Calculated properties

HSE06@PBE run on GeBi2Te4, two-dimensional structure, +3% in-plane biaxial strain finished: E_vac − E_CBM = 4.42 eV
HSE06@PBE run on CdPb3O4, sheet, +0.8% biaxial strain in its plane finished: E_vac − E_CBM = 2.47 eV
HSE06@PBE run on ZrSSe, two-dimensional structure (remark: doubtful) finished: E_vac − E_CBM = 4.67 eV
DFT (LDA) run on zirconium tin sulfide ZrSnS4, two-dimensional structure, uniaxial strain of +2.4% in the sheet plane, transverse to the shortest primitive vector finished: E_vac − E_CBM = 6.59 eV
HSE03 run on HfSeTe, two-dimensional structure, +4.8% in-plane biaxial strain (remark: doubtful) finished: E_vac − E_CBM = 4.61 eV
PBEsol+SOC run on AlBAs2, two-dimensional structure finished: E_vac − E_CBM = 3.72 eV
DFT-PBEsol run on CuInP2Se6 (CIPSe), two-dimensional structure, uniaxially strained by +1% along a shortest lattice vector finished: E_vac − E_CBM = 4.50 eV
HSE06@PBE run on As2Te3 (arsenic tritelluride), two-dimensional structure, +2.4% in-plane biaxial strain finished: E_vac − E_CBM = 4.36 eV
DFT-PBEsol run on Bi2PCl2I, two-dimensional structure finished: E_vac − E_CBM = 3.93 eV
DFT (LDA) run on Sc2Ge2Se5, two-dimensional structure finished: E_vac − E_CBM = 5.08 eV
DFT-PBEsol run on InSe, sheet finished: E_vac − E_CBM = 4.59 eV
AM05 run on platinum tin sulfide PtSnS4, two-dimensional structure finished: E_vac − E_CBM = 4.81 eV